With MACE-MPA-0 (machine-learned potential), we obtain for SnSi2 (C2/m) (+1% uniaxial strain along [001]) an energy relative to the unstrained structure of 0.595 meV per atom and a uniaxial stress σ (positive in tension) of 0.768 GPa. With rigid-ion Morse (force field), we obtain for GeSiO4 (P321) (uniaxial strain ∥ [0001]: +2%) an energy relative to the unstrained structure of 3.858 meV per atom and a uniaxial stress σ (positive in tension) of 3.438 GPa. Calculations on MnNi2Al (Fm-3m) (+3% uniaxial strain along [001], other dimensions held) with SevenNet-0 (machine-learned potential) yield an energy relative to the unstrained structure of 5.259 meV per atom and a uniaxial stress σ (positive in tension) of 4.589 GPa. Calculations on Li2Co3NbO8 (P63mc) (+2.4% uniaxial strain along [11-20], other dimensions held) with PET-OMat-S (machine-learned potential) yield an energy relative to the unstrained structure of 4.550 meV per atom and a uniaxial stress σ (positive in tension) of 6.115 GPa. With PET-OMat-S (machine-learned potential), we obtain for GeSiC (Imm2) (+1% biaxial strain in the (001) plane) an energy relative to the unstrained structure of 1.630 meV per atom and a mean biaxial stress (tension positive) of 1.846 GPa. With MEAM (force field), we obtain for hcp Li (+3.6% biaxial strain parallel to (11-20)) an energy relative to the unstrained structure of 3.964 meV per atom and a mean biaxial stress (tension positive) of 0.833 GPa. With r²SCAN, we obtain for Ti3AlN (Pm-3m) (uniaxial strain ∥ [110]: +3%) (remark: doubtful) an energy relative to the unstrained structure of 1.949 meV per atom. With Stillinger-Weber (force field), we obtain for CdHgSTe (R3m) (+1.5% biaxial strain parallel to (0001)) an energy relative to the unstrained structure of 3.756 meV per atom and a mean biaxial stress (tension positive) of 1.385 GPa. With LAK, we obtain for In4SbP3 (P-43m) (+2.4% biaxial strain in the (001) plane) an energy relative to the unstrained structure of 7.933 meV per atom and a mean biaxial stress (tension positive) of 1.834 GPa. With PET-MAD-S 1.6 (machine-learned potential), we obtain for Ba2ZrTiO6 (Amm2) (-0.5% uniaxial strain along [100]) an energy relative to the unstrained structure of 0.282 meV per atom and a uniaxial stress σ (positive in tension) of -1.236 GPa. Calculations on Cs4CdPb3Br12 (Im-3m) (+1.2% biaxial strain parallel to (001)) with PET-OMat-S+D3(BJ) (machine-learned potential) yield an energy relative to the unstrained structure of 1.831 meV per atom and a mean biaxial stress (tension positive) of 0.598 GPa. With LDA, we obtain for Pb6S3SeTe2 (C2/m) ((100) in-plane biaxial strain of +1%, no out-of-plane cell relaxation) an energy relative to the unstrained structure of 2.342 meV per atom and a mean biaxial stress (tension positive) of 1.328 GPa. Calculations on Cu6SnSb (Pmm2) (uniaxial strain ∥ [001]: +3%) with PET-OMAD-S (machine-learned potential) yield an energy relative to the unstrained structure of 2.321 meV per atom and a uniaxial stress σ (positive in tension) of 1.756 GPa. Calculations on Nb4AsP3 (C2) (+0.5% biaxial strain parallel to (001)) with GGA-PBE yield an energy relative to the unstrained structure of 0.930 meV per atom and a mean biaxial stress (tension positive) of 2.023 GPa. Calculations on CuBiOTe (P4/nmm) (+1% biaxial strain parallel to (001)) with r²SCAN yield an energy relative to the unstrained structure of 1.461 meV per atom and a mean biaxial stress (tension positive) of 1.255 GPa. Calculations on SbBr3 (C2/m) (uniaxial strain ∥ [100]: -1.6%) with PBE+D3(BJ) yield an energy relative to the unstrained structure of 0.620 meV per atom and a uniaxial stress σ (positive in tension) of -0.330 GPa. With r2SCAN+rVV10, we obtain for SrPbTi2O6 (P4/mmm) ((001) in-plane biaxial strain of +2%, no out-of-plane cell relaxation) an energy relative to the unstrained structure of 12.56 meV per atom and a mean biaxial stress (tension positive) of 8.395 GPa. With GGA-PBEsol, we obtain for BaSrSb4O12 (P2/m) (uniaxial strain ∥ [100]: +0.75%) an energy relative to the unstrained structure of 0.365 meV per atom and a uniaxial stress σ (positive in tension) of 1.090 GPa. Calculations on SbTe4 (P4/mcc) ((001) in-plane biaxial strain of -2.25%, no out-of-plane cell relaxation) with PET-OMat-S (machine-learned potential) yield an energy relative to the unstrained structure of 10.31 meV per atom and a mean biaxial stress (tension positive) of -2.183 GPa. Calculations on Sb2SSeI2 (Pmn21) (uniaxial strain ∥ [010]: +1.2%) with MACE-MPA-0+D3(BJ) (machine-learned potential) yield an energy relative to the unstrained structure of 0.351 meV per atom and a uniaxial stress σ (positive in tension) of 0.302 GPa. With r²SCAN, we obtain for In4GaAs5 (Imm2) (shear strain of +1.5% between the [010] and [100] directions) an energy relative to the unstrained structure of 0.408 meV per atom and a σ_shear of 0.316 GPa. Calculations on corundum-type Ti2O3 ((0001) in-plane biaxial strain of +3%, no out-of-plane cell relaxation) with PET-OMat-S (machine-learned potential) yield an energy relative to the unstrained structure of 24.16 meV per atom and a mean biaxial stress (tension positive) of 11.46 GPa. With optB88-vdW, we obtain for Li2NbBiO6 (R3) (+1.5% biaxial strain parallel to (0001)) an energy relative to the unstrained structure of 3.693 meV per atom and a mean biaxial stress (tension positive) of 3.177 GPa. Calculations on monoclinic Ba2BiTaO6 (+0.5% biaxial strain parallel to (001)) with PET-OMAD-S (machine-learned potential) yield an energy relative to the unstrained structure of 0.425 meV per atom and a mean biaxial stress (tension positive) of 0.883 GPa.